Calculated properties

Within mTASK, the (110) surface of Mg3Y2Sc in P4/mmm (5.2 Å film) is found to have a calculated E_gap of 0.00 eV.
the W-Mo-Pt compound W2Mo7Pt3 in #6 was studied in hybrid DFT (HSE06), where its mean density of states in a window of roughly ±0.4 eV centred on E_F equals 0.637 states/eV per atom.
Within r²SCAN+SOC, the (100) surface of HfNb2Si2 in P4/mbm (3.4 Å film) is found to have a mean density of states in a window of roughly ±0.2 eV centred on E_F of 1.422 states/eV per atom.
Within HSEsol, Pb_Ga in Zr-Co-Ga compound Zr5Co2Ga in #140 (1 out of 4) is found to have a mean density of states in a window of roughly ±0.4 eV centred on E_F of 0.749 states/eV per atom.